Computed values

G0W0 with spin-orbit coupling gives tetragonal NbBO₄ (I4₁/amd, No. 141) a calculated energy gap of 4.3 eV. r²SCAN gives FeCoPd6 (P4/mmm) a maximum local magnetic moment of 3.56 μ_B, a magnetization of 0.77 T, a modulus of the electron spin polarization P(EF) of 57 % and an energy gain of the FM state over the most stable alternative spin configuration of 5 meV per magnetic atom. r²SCAN predicts that a (0001) slab of rhombohedral Sc₄CoNi₂ (R3̄m, No. 166) has an electron work function of 2.7 eV. r²SCAN predicts that tetragonal YMn₂Si₂ (I4/mmm, No. 139) has a volume of 16 Å^3/atom. r²SCAN predicts that monoclinic GdNi₂B₂ (C2/c, No. 15) has a volume of 12 Å^3/atom. AFQMC on cohesion (against r2SCAN) gives cubic NaBa₄B₃N₆ (Im3̄m, No. 229) an auxiliary-field quantum Monte Carlo correction to the cohesive energy of -0.08 eV per atom. r2SCANh predicts that rhombohedral MgCrF₆ (R3̄, No. 148) has a calculated smallest valence-to-conduction band separation at the same k-point of 2.33 eV, a volumetric mass density of 3.30 g/cm^3 and an E_compound − E_competing phases of -44 meV atom⁻¹. r²SCAN gives orthorhombic perchlorate of potash a heat of formation of -0.7 eV per atom. In experiments on it, the formation enthalpy is -432.8 kJ/mol, or -0.7476 eV/atom (298.15 K). HSE06+D3 predicts that rhombohedral ordered Mg₀.₈Zn₀.₂Se (R3m, No. 160) has a calculated energy gap of 3.2 eV. r²SCAN gives tetragonal Ba₅Y₈Mn₄O₂₁ (I4/m, No. 87) a volumetric mass density of 5.89 g/cm^3, an E_compound − E_competing phases of 9 meV atom⁻¹ and a cohesive energy of 6.25 eV per atom. r²SCAN predicts that monoclinic SrMn₄O₈ (C2/m, No. 12) has a bulk modulus of 81 GPa. r²SCAN gives Ti6Si2B (P-62m) a heat of formation of -0.7 eV per atom. r²SCAN predicts that tetragonal scheelite BiVO4 (I41/a) has a volumetric mass density of 7.06 g/cm^3, an E_compound − E_competing phases of -62 meV atom⁻¹ and a cohesive energy of 5.17 eV per atom. Measurements on BiVO4 (pucherite, Pbcn) find a density of 6.57 g/cm³. r²SCAN predicts that a (110) slab of monoclinic K₃HP₂O₆F₂ (Cc, No. 9) has a surface formation energy of 0.3 J/m². r²SCAN predicts that V6W3Mo (P21/m) (no spin) has a volume of 14 Å^3/atom. r²SCAN gives a (100) slab of orthorhombic MgCd₂S₃ (Cmc2₁, No. 36) a surface formation energy of 0.5 J/m². derived from diffusion Monte Carlo on cohesion (with LDA's fixed nodes) and from the RPA on formation and cohesion (on r2SCAN's orbitals) predicts that Al2(PO4)(OH)3 (C2/m) has a cohesive energy missed by the RPA of 0.27 eV per atom. the RPA on formation and cohesion (on r2SCAN's orbitals) predicts that 312 MAX phase Ti₃GeC₂ has an atomisation energy per atom within the random phase approximation (RPA) of 6.20 eV per atom. r²SCAN predicts that defect chalcopyrite ZnGa2S4 (I-4) has a shear modulus μ of 32 GPa and a modulus of elasticity of 79.4 GPa. r²SCAN predicts that the (0001) surface of Pt2In3 (P-3m1) has a surface formation energy of 1.0 J/m². r²SCAN predicts that monoclinic Dy₂FeSi₂ (C2/m, No. 12) has a volume of 19 Å^3/atom. AFQMC on the volume (with the RPA's size correction) gives monoclinic Sr₂CdTeO₆ (C2/m, No. 12) an auxiliary-field QMC bulk modulus B of 135 GPa, a volume from auxiliary-field quantum Monte Carlo of 13.62 Å^3/atom and a relative change in cell volume on going from DFT to auxiliary-field QMC of -1.1 %. r²SCAN predicts that Fe5GaAl4 (P4/mmm) has a heat of formation of -0.2 eV per atom. HSE06 predicts that tetragonal Tl₂HgSnS₄ (I4̄2m, No. 121) has a calculated smallest valence-to-conduction band separation at the same k-point of 1.60 eV and a calculated fundamental gap including spin–orbit effects of 1.38 eV.